Q: What does vdW-DF-cx give for lead replacing indium (10-fold site) in RhIn5 [I4/mcm, No. 140] (substitution level 1/20) (remark: doubtful)?
A: The D(E) averaged from about 0.4 eV below to about 0.4 eV above E_F is 0.400 states/eV per atom.

Q: What does HISS give for NbCo2Al3 [P4/mmm, No. 123]?
A: The D(E) averaged from about 0.4 eV below to about 0.4 eV above E_F is 0.275 states/eV per atom.

Q: What does DFT-PBEsol give for bismuth replacing niobium in Cr2Ti3NbN6 [P3m1, No. 156] (substitution level 1/4)?
A: The D(E) averaged from about 0.4 eV below to about 0.4 eV above E_F is 0.439 states/eV per atom, the degree of spin polarisation around E_F is 3.74 %, the total spin moment per cell is 14.61 μ_B and the largest single-site spin moment (m_max) is 2.000 μ_B.

Task: estimate the DFT-HSE06 result for a neutral tantalum vacancy in Ba3Ta2TiO9 [P-3m1, No. 164] (45-atom supercell).
Answer: D(E) averaged from about 0.4 eV below to about 0.4 eV above E_F 0.133 states/eV per atom

Q: What does optPBE-vdW give for silicon replacing carbon in V3GaC [Cmcm, No. 63] (substitution level 1/6)?
A: The D(E) averaged from about 0.4 eV below to about 0.4 eV above E_F is 0.727 states/eV per atom.

Task: estimate the DFT (LDA) result for CaMo2O4 [Cmcm, No. 63].
Answer: D(E) averaged from about 0.4 eV below to about 0.4 eV above E_F 0.299 states/eV per atom

Task: estimate the SOGGA11 result for Ti4FeRh [P4/mmm, No. 123].
Answer: D(E) averaged from about 0.4 eV below to about 0.4 eV above E_F 1.113 states/eV per atom

Task: estimate the DFT-r2SCAN result for PdNi2Ge2 [P1, No. 1].
Answer: D(E) averaged from about 0.4 eV below to about 0.4 eV above E_F 0.409 states/eV per atom

Q: What does DFT-HSE06 give for antimony replacing aluminum (site 1 of 2) in D022 NbAl3 [I4/mmm, No. 139] (substitution level 1/27)?
A: The D(E) averaged from about 0.4 eV below to about 0.4 eV above E_F is 0.184 states/eV per atom.

Q: What does DFT-HSE06 give for Mn5FePt2Ni8 [P-1, No. 2]?
A: The D(E) averaged from about 0.4 eV below to about 0.4 eV above E_F is 0.327 states/eV per atom, the degree of spin polarisation around E_F is -35.91 % and the largest single-site spin moment (m_max) is 3.945 μ_B.

Q: What does r²SCAN+SOC give for gallium replacing gold in Hf5Co2Au [I4/mcm, No. 140] (substitution level 1/4)?
A: The D(E) averaged from about 0.4 eV below to about 0.4 eV above E_F is 0.879 states/eV per atom.

Task: estimate the r²SCAN+SOC result for Ta6WMo5 [Immm].
Answer: D(E) averaged from about 0.4 eV below to about 0.4 eV above E_F 0.746 states/eV per atom

Q: What does DFT-r2SCAN give for Sc2TeS [R3m, No. 160] (remark: doubtful: the average over energy may be far from the value at the Fermi level itself, and can even change the other way)?
A: The D(E) averaged from about 0.4 eV below to about 0.4 eV above E_F is 0.377 states/eV per atom.

Q: What does HSE12s give for lead replacing antimony in Sc4CuC2Sb [P-6m2, No. 187] (substitution level 1/4) (remark: doubtful: the cells may differ in a second way, such as a distortion that only some of them made, so their differences needn't come from the stated change)?
A: The D(E) averaged from about 0.4 eV below to about 0.4 eV above E_F is 0.437 states/eV per atom.

Q: What does DFT (LDA) give for Ti5Ge2Bi [Fmmm]?
A: The D(E) averaged from about 0.4 eV below to about 0.4 eV above E_F is 1.077 states/eV per atom.

Q: What does rev-vdW-DF2 give for V8Se3S [I4mm]?
A: The D(E) averaged from about 0.4 eV below to about 0.4 eV above E_F is 0.792 states/eV per atom and the excess enthalpy over a mechanical mixture of P4/nmm V2Se and P4/nmm V2S is 0.098 meV atom⁻¹.